First-principles data

## bare rutile SnO2(110), reaction Sn(dmae)2* + Hdmae(g) → Sn(dmae)3* + H* (on O) (dmae = 2-dimethylaminoethoxide) at a top Sn atom (originally bonded to 5 O), 1.29 nm² cell
RPBE//r2SCAN+rVV10 results
remark: not checked against measurements; a state may be metastable; crowded by its periodic images; sensitive to the slab's thickness; the last uptake includes an O atom's return to its site
reaction energy of the ligand uptake step: -1.17 eV

## ScF₃(100), fivefold site, reaction Sc* + CH3CN(g) → Sc(CH3CN)* at a top Sc atom (originally bonded to 5 F), periodic surface cell, 1.62 nm² in area
HSE06-D3(BJ)//r2SCAN+rVV10 results
remark: not checked against measurements; includes a rearrangement of the surface
reaction energy of the ligand uptake step: -1.51 eV

## m-HfO₂(1̄11) chlorinated to 9.2 Cl per nm², reaction Hf(OiPr)2* + Cl* + iPrOH(g) → Hf(OiPr)3* + HCl(g) at a top Hf atom (originally bonded to 4 O and 3 Cl), periodic surface cell, 1.31 nm² in area
HSE06-D3(BJ)//r2SCAN+rVV10 results
remark: not checked against measurements; includes the strain of a crowded layer; may include a rearrangement of the surface
reaction energy of the ligand uptake step: 0.00 eV

## amorphous ZrF₄ model, reaction Zr(NMe2)3* + F* + Ga(NMe2)3(g) → Zr(NMe2)4* + GaF(NMe2)2(g) at a top Zr atom (originally bonded to 6 F), periodic surface cell, 1.39 nm² in area
HSE06-D3(BJ)//r2SCAN+rVV10 results
remark: not checked against measurements; a state may be metastable; one site of one small amorphous model
reaction energy of the ligand uptake step: 1.38 eV

## bare bixbyite Sc2O3(111), reaction Sc(Me2amd)2* + H(Me2amd)(g) → Sc(Me2amd)3* + H* (on O) (Me2amd = N,N'-dimethylacetamidinate) at a top Sc atom (originally bonded to 5 O), 1.67 nm² cell
r2SCAN+rVV10 results
remark: not checked against measurements; a state may be metastable
reaction energy of the ligand uptake step: -0.18 eV

## MgCl₂(101̄4) facet, reaction Mg(dmae)* + Cl* + Hdmae(g) → Mg(dmae)2* + HCl(g) (dmae = 2-dimethylaminoethoxide) at a top Mg atom (originally bonded to 5 Cl), periodic surface cell, 1.56 nm² in area
HSE06-D3(BJ)//r2SCAN+rVV10 results
remark: not checked against measurements
reaction energy of the ligand uptake step: -0.32 eV

## SrF₂(111) facet, reaction Sr* + F* + HBr(g) → SrBr* + HF(g) at a top Sr atom (originally bonded to 7 F), periodic surface cell, 1.29 nm² in area
r2SCAN+rVV10 results
remark: not checked against measurements
reaction energy of the ligand uptake step: -0.31 eV

## (110) facet of α-PdCl₂, reaction Pd(CF3COO)* + Cl* + CF3COOH(g) → Pd(CF3COO)2* + HCl(g) at a top Pd atom (originally bonded to 4 Cl), periodic surface cell, 1.55 nm² in area
r2SCAN+rVV10 results
remark: not checked against measurements
reaction energy of the ligand uptake step: 0.56 eV

## CoCl2(10-14) with one added CoCl2 unit, reaction Co(CH3CN)* + CH3CN(g) → Co(CH3CN)2* at the added Co atom (originally bonded to 4 Cl), 1.49 nm² cell
RPBE//r2SCAN+rVV10 results
remark: not checked against measurements; its electronic state is in doubt
reaction energy of the ligand uptake step: 0.06 eV

## GaF₃(011̄2), fivefold site, reaction Ga* + F* + CH3SH(g) → Ga(SCH3)* + HF(g) at a top Ga atom (originally bonded to 5 F), periodic surface cell, 2.01 nm² in area
rev-vdW-DF2//r2SCAN+rVV10 results
remark: not checked against measurements
reaction energy of the ligand uptake step: -0.34 eV

## fluorinated monoclinic HfO2(-111), with 18.3 F per nm², reaction HfBr2* + F* + SiBr4(g) → HfBr3* + SiFBr3(g) at a top Hf atom (originally bonded to 6 F; already out on the surface, 6.3 Å from its lattice site), in a rebuilt form of the surface, 1.31 nm² cell
RPBE//r2SCAN+rVV10 results
remark: not checked against measurements; the surface has many rebuilt forms, and lower ones may exist; the surface is metastable, as it has a lower form
reaction energy of the ligand uptake step: -0.08 eV

## α-AlF₃(011̄2) at its sixfold-coordinated site, reaction Al(NH2)2* + F* + NH3(g) → Al(NH2)3* + HF(g) at a top Al atom (originally bonded to 6 F), periodic surface cell, 1.92 nm² in area
ωB97M-V//r2SCAN+rVV10 results
remark: not checked against measurements
reaction energy of the ligand uptake step: 0.79 eV

## LaCl₃(101̄0) facet, reaction La(PEt3)* + PEt3(g) → La(PEt3)2* at a top La atom (originally bonded to 8 Cl), periodic surface cell, 1.96 nm² in area
RPBE//r2SCAN+rVV10 results
remark: not checked against measurements; a state may be metastable
reaction energy of the ligand uptake step: 0.98 eV

## β-Si₃N₄(0001) surface terminated with 6.0 F and 6.0 NH per nm², reaction Si* + F* + Hdmae(g) → Si(dmae)* + HF(g) (dmae = 2-dimethylaminoethoxide) at a top Si atom (originally bonded to 3 N and 1 F), periodic surface cell, 1.50 nm² in area
ωB97M-V//r2SCAN+rVV10 results
remark: not checked against measurements
reaction energy of the ligand uptake step: 0.01 eV

## MnCl₂(101̄4) facet, reaction Mn* + THF(g) → Mn(THF)* at a top Mn atom (originally bonded to 5 Cl), periodic surface cell, 1.58 nm² in area
HSE06-D3(BJ)//r2SCAN+rVV10 results
remark: not checked against measurements
reaction energy of the ligand uptake step: -1.00 eV

## BaF₂(111) facet, reaction Ba* + pyridine(g) → Ba(py)* (py = pyridine) at a top Ba atom (originally bonded to 7 F), periodic surface cell, 1.48 nm² in area
ωB97M-V//r2SCAN+rVV10 results
remark: not checked against measurements
reaction energy of the ligand uptake step: -0.57 eV

## HfF4(-111), reaction Hf(acac)2* + F* + Hacac(g) → Hf(acac)3* + HF(g) at a top Hf atom (originally bonded to 6 F), 1.78 nm² cell
r2SCAN+rVV10 results
remark: not checked against measurements; a state may be metastable
reaction energy of the ligand uptake step: 0.45 eV

## fluorinated α-Al2O3(0001), with 10.2 F per nm², reaction Al(OH)2* + F* + H2O(g) → Al(OH)3* + HF(g) at a top Al atom (originally bonded to 3 F and 3 O), in a rebuilt form of the surface, 1.37 nm² cell
rev-vdW-DF2//r2SCAN+rVV10 results
remark: not checked against measurements; a state may be metastable; the surface has many rebuilt forms, and lower ones may exist
reaction energy of the ligand uptake step: -0.02 eV

## SnF₄(001) facet, reaction Sn* + F* + HBr(g) → SnBr* + HF(g) at a top Sn atom (originally bonded to 6 F), periodic surface cell, 1.65 nm² in area
rev-vdW-DF2//r2SCAN+rVV10 results
remark: not checked against measurements
reaction energy of the ligand uptake step: -0.53 eV

## fluorinated (111) facet of bixbyite In₂O₃ carrying 3.4 F per square nanometre, reaction In* + F* + Htfac(g) → In(tfac)* + HF(g) (tfac = trifluoroacetylacetonate) at a top In atom (originally bonded to 3 O and 3 F), periodic surface cell, 1.78 nm² in area
rev-vdW-DF2//r2SCAN+rVV10 results
remark: not checked against measurements; a state may be metastable
reaction energy of the ligand uptake step: -0.04 eV

## δ-ZnCl₂(100) surface, reaction Zn* + Cl* + Htfac(g) → Zn(tfac)* + HCl(g) (tfac = trifluoroacetylacetonate) at a top Zn atom (originally bonded to 4 Cl), periodic surface cell, 1.82 nm² in area
rev-vdW-DF2//r2SCAN+rVV10 results
remark: not checked against measurements
reaction energy of the ligand uptake step: 0.52 eV

## amorphous HfOF₂ model, reaction Hf(C2H5)3* + F* + C2H6(g) → Hf(C2H5)4* + HF(g) at a top Hf atom (originally bonded to 6 F), periodic surface cell, 1.39 nm² in area
RPBE//r2SCAN+rVV10 results
remark: not checked against measurements; one site of one small amorphous model
reaction energy of the ligand uptake step: 3.86 eV

## InF₃(011̄2) facet, reaction In* + CH3CN(g) → In(CH3CN)* at a top In atom (originally bonded to 6 F), periodic surface cell, 1.17 nm² in area
RPBE//r2SCAN+rVV10 results
remark: not checked against measurements
reaction energy of the ligand uptake step: -0.31 eV

## clean β-Ga₂O₃(010), reaction Ga(SCH3)2* + CH3SH(g) → Ga(SCH3)3* + H* (on O) at a top Ga atom (originally bonded to 3 O), periodic surface cell, 1.37 nm² in area
ωB97M-V//r2SCAN+rVV10 results
remark: not checked against measurements; a state may be metastable; the surface is metastable, as it has a lower form
reaction energy of the ligand uptake step: -1.31 eV